Simulation summary

When an O atom (bonded to 3 In and 1 Zn; 3.53 Å from the defect) at an O vacancy (charge 0; the missing O was bonded to 1 Ga and 2 Zn; nearest metals Ga at 1.4 Å, Zn at 1.8 Å, Ga at 2.9 Å, Zn at 3.1 Å and Ga at 3.8 Å) in low-density amorphous structure of InGaZnO₄ at 5.53 grams per cubic centimetre is calculated with r2SCAN meta-GGA (remark: such values missed their lab check; a learned potential made the glass), the C_Q (e²qQ/h) of ¹⁷O is -2.22 MHz and the electric field gradient asymmetry parameter is 0.78.